First-principles data

Compound; Symmetry; Theory; Result
Sc6In2O; Fm-3m; r²SCAN; "total EPC strength λ 0.483; average distance an electron travels between collisions at 300 K 2.803 nm"
ZrSSe; P2_1/m; RPA@r2SCAN; heat of formation -1.65 eV/atom
GaAl2Sb3; C222_1; evGW0@r2SCAN; computed bandgap energy 1.52 eV
K2PbTiTe4; P2/m; SevenNet-0 (machine-learned potential); B_0 25 GPa